DFT results

1. amorphous MoO3 with 4.1 OH per nm² (a model of molybdenum's native oxide) versus methylated amorphous SiO2 (a model of SiOCH), with 2.8 Si-CH3 and 1.4 OH per nm², initial uptake of tricarbonyl(2,3-dimethylbutadiene)ruthenium with no inhibitor, precursor at 10 Pa: transition-state theory on r2SCAN+rVV10 (no better than guessing on published processes) (remark: this method missed its lab check on sticking probabilities; first steps on ideal surfaces, not a film's selectivity; one patch of a glass that a learned potential made; the limits are for a further step that takes 1 s or no time; the slab may have a lower form; this approach missed its lab check on selectivity; uptake on SiOCH may be too low; uptake on oxidised Mo is rough) lower-bound log₁₀ uptake-rate ratio, oxidised Mo/SiOCH, at 150 °C 7.2, lower-bound log₁₀ uptake-rate ratio, oxidised Mo/SiOCH, at 250 °C 5.5, lower-bound log₁₀ uptake-rate ratio, oxidised Mo/SiOCH, at 350 °C 4.9, upper bound on log10(r_ox-Mo/r_SiOCH) at 150 °C 10.5, upper bound on log10(r_ox-Mo/r_SiOCH) at 250 °C 10.3, upper bound on log10(r_ox-Mo/r_SiOCH) at 350 °C 10.2